Calculated properties

When Zn5S4Se [Imm2] is calculated with GGA-PBEsol, the minimum optical phonon frequency ω_min at the Γ point (imaginary modes negative) is 60.33 cm⁻¹, the ⟨ε∞⟩ is 6.351, the average lattice thermal conductivity at 300 K is 19.64 W/(m K), the κl,avg (300 K, no isotope scattering) is 20.76 W/(m K) and the directionally averaged long-wavelength refractive index is 2.520.

When Ca2PdIn [P4/mmm] is calculated with PET-OMat-S (machine-learned potential) (remark: doubtful: it relaxed to a cell whose proportions differ from the given one's by over 8%), the C44 is 20.62 GPa, the Poisson's ratio (Hill) is 0.291, the polycrystalline longitudinal elastic wave velocity vl is 3.752 km s⁻¹, the polycrystalline shear wave velocity is 2.037 km s⁻¹ and the Debye temperature derived from elastic moduli is 230.4 K.

When KTlSr2Br6 [R3] is calculated with r2SCAN+rVV10, the hole effective mass (harmonic mean over directions) is 7.475 m_e.

We ran GGA-PBEsol on hexagonal diamond silicon [P63/mmc] (+0.75% biaxial strain in the (0001) plane) and found that its minimum optical phonon frequency ω_min at the Γ point (imaginary modes negative) is 94.54 cm⁻¹, its average lattice thermal conductivity at 300 K is 99.63 W/(m K), its lattice contribution to the thermal conductivity normal to the c axis at 300 K is 103.3 W/(m K), its κph ∥ c at 300 K is 92.37 W/(m K) and its κl,avg (300 K, no isotope scattering) is 104.2 W/(m K). In the lab, unstrained Si (Fd-3m) shows a thermal conductivity of 149 W/(m K) (from heat flux at 100 K/cm gradient). In the lab, unstrained Si (diamond, Fd-3m) shows a thermal conductivity of 156 W/(m K) (293 K) and a thermal conductivity of 1.5 W/(cm K).

When AgPd [P3m1] is calculated with r²SCAN, the DOS within ~0.2 eV of EF is 0.672 states/eV per atom, the ⟨vF⟩ is 4.687 10⁵ m/s, the unscreened plasma energy averaged over polarisation directions is 5.806 eV, the intraband plasma frequency ωp (E ∥ ab) is 6.074 eV, the Drude plasma energy ħω_p along the c axis is 5.228 eV and the mean ρ0 × λ over crystal directions is 9.468 10⁻¹⁶ Ω m².

We ran PBEsol+D3(BJ) on ZnCAs2 [R-3m] and found that its volume is 19.7 Å^3/atom.

When Nb3Mo5 [Cmmm] is calculated with rev-vdW-DF2, the DOS within ~0.2 eV of EF is 0.563 states/eV per atom.

When Ta2Co [I4/mcm] (-3% biaxial strain in the (001) plane) is calculated with EAM (force field), the strain energy is 21.06 meV per atom and the average in-plane stress (σxx + σyy)/2 (tensile > 0) is -6.921 GPa.

We ran PET-MAD-S 1.6 (machine-learned potential) on CsHgBiF6 [P312] and found that its compression modulus is 22 GPa.

We ran r2SCAN+D3(BJ)-ATM on Fr5CuO2S [P4/mmm] (remark: doubtful) and found that its hole effective mass (harmonic mean over directions) is 2.277 m_e.

When W2Se2STe [Cm] is calculated with r2SCAN+rVV10, the effective mass of electrons is 0.42 m_e.

We ran GGA-PBEsol on AlBN2 [Pmn21] (-1.5% biaxial strain in the (001) plane, other dimensions held) and found that its strain energy is 8.345 meV per atom and its average in-plane stress (σxx + σyy)/2 (tensile > 0) is -11.19 GPa.

When MgNi4Sb [F-43m] is calculated with OFR2 (remark: doubtful: it includes the strain energy of another functional's geometry), the formation energy from the elements is -0.10 eV/atom.

We ran r²SCAN on Heusler Co2MnGa (+2% biaxial strain in the (111) plane, other dimensions held) and found that its ⟨dNN⟩ is 2.457 angstrom, its shortest Ga nearest-neighbour distance is 2.457 angstrom and its longest Ga bond length in the first coordination shell is 2.502 angstrom.

We ran MS2 on InAl2NP2 [I-4m2] and found that its hole effective mass (harmonic mean over directions) is 0.260 m_e.

We ran HLE17 on InAlO3 [R3m] (-1.2% biaxial strain in the (11-20) plane) and found that its calculated band gap is 3.09 eV.